[HSE06 hybrid DFT] antiperovskite La3AlC (remark: without LO-TO splitting): highest zone-center phonon = 143 cm-1
[GGA-PBEsol] WC-type molybdenum phosphide, +1.2% shear strain between [11-20] and [0001]: lowest optical phonon at the zone centre (negative if imaginary) = 400.6 cm⁻¹
[r2SCAN meta-GGA] Li2SrSe2 (#164): volume = 23.2 Å³/atom
[MGGAC] MgHg4O5 (#82): calculated band gap = 0.00 eV
[HSE06 hybrid DFT] Zr6IrPd (#139): formation energy = -0.46 eV/atom
[HSE03] LiMgAu2 (#65): volume = 16.4 Å³/atom
[GGA-PBEsol] Cu2AgAlS4 (#121): volume = 18.7 Å³/atom
[HISS] SiSn (#156), +2.4% biaxial strain in the (10-10) plane: calculated band gap = 0.00 eV
[SCAN] PtCu2Al3 (Cmmm): density of states within about 0.2 eV of the Fermi level = 0.236 states/eV per atom
[GGA-PBEsol] AlPd2Ga (#63), on the lattice of MgPd2Ga: electron-phonon coupling constant λ = 0.842, electrons' mean free path at 300 K = 4.562 nm
[AM05] InGaSTe (#6), +2% biaxial strain in the (001) plane: calculated smallest direct gap = 1.182 eV
[HSE06+D3] arsenic(III) oxide (#160): calculated smallest direct gap = 4.535 eV [expt.: As2O3 (monoclinic, P21/c): band gap = 4.0 eV]
[PET-OMat-S (machine-learned potential)] GeSi2C3 (Cm), -1% biaxial strain in the (001) plane: volume = 11.3 Å³/atom
[r2SCAN+D3(BJ)] silicon tetrachloride (#217) (remark: without LO-TO splitting): highest zone-center phonon = 590 cm-1
[HSE06 hybrid DFT] lanthanum silver oxysulfide (#67), on the lattice of LaAuOS: calculated smallest direct gap = 2.696 eV
[optB88-vdW] CdSiBr6 (#148): formation energy = -0.89 eV/atom
[r2SCAN-L] Al3PAs2 (#156), +1% uniaxial strain along [1-100]: volume = 22.0 Å³/atom
[rigid-ion Morse (force field)] Mg2SiGeO6 (#12): shear modulus (Hill average) = 72.03 GPa, Young's modulus (Hill average) = 193.3 GPa, highest zone-centre vibration of the computed cell = 877.2 cm⁻¹, energy of mixing from MgSiO3 and MgGeO3 in the Cmcm structure = 4.549 meV/atom, Poisson's ratio (Hill average) = 0.342, longitudinal speed of sound in a polycrystal = 8.155 km/s
[LAK] Ta2Al (#194): formation energy = -0.18 eV/atom [expt.: Ta2Al (P42/mnm): formation enthalpy = -0.118 eV/atom (298 K, Knudsen effusion mass spectrometry)]
[HSE06 hybrid DFT] MgLaCu2 (#166): density of states within about 0.2 eV of the Fermi level = 0.603 states/eV per atom, mean Fermi velocity = 6.336 10⁵ m/s
[PET-MAD-S 1.6 (machine-learned potential)] MgGa2SiN4 (#121), +1.5% biaxial strain in the (001) plane: energy relative to the unstrained cell = 3.520 meV/atom, mean in-plane stress, positive in tension = 3.362 GPa
[r2SCANh] CaMgSe2 (#166): calculated smallest direct gap = 3.958 eV
[GGA-PBEsol] Zn2Ga2O5 (R3m), -1.5% biaxial strain in the (10-10) plane: energy relative to the unstrained cell = 3.407 meV/atom, mean in-plane stress, positive in tension = -3.324 GPa
[GGA-PBEsol] Ti2PtAg (P4/mmm): resistivity at 300 K = 22.2 μΩ cm
[HSE06 hybrid DFT] SiGe3 (R3m), -3% biaxial strain in the (0001) plane: calculated smallest direct gap = 1.571 eV, energy relative to the unstrained cell = 26.05 meV/atom, mean in-plane stress, positive in tension = -6.603 GPa
[PBEsol+D3] Ca4SOF4 (#12): calculated smallest direct gap = 4.092 eV
[BEEF-vdW] Mo2Ru2CoIrSi6 (Fmm2): formation energy = -0.25 eV/atom
[evGW@r2SCAN] Ca4AsSbO (#107), +0.8% biaxial strain in the (100) plane: calculated smallest direct gap = 2.884 eV
[r2SCAN meta-GGA] AgGa4AlTe8 (P-42m): hole mass (harmonic mean over directions) = 0.673 m_e
[r2SCAN meta-GGA] RbAgBr2 (#166): formation energy = -1.27 eV/atom
[MS0] Ga2SeS (P1) (remark: doubtful: it includes the strain energy of another functional's geometry): energy of mixing from GaS and GaSe in the R-3m structure = 3.678 meV/atom
[DFT-LDA] In3Ga2AlAs6 (Pmm2), on the lattice of In3Ga2AlSb6: calculated band gap = 0.00 eV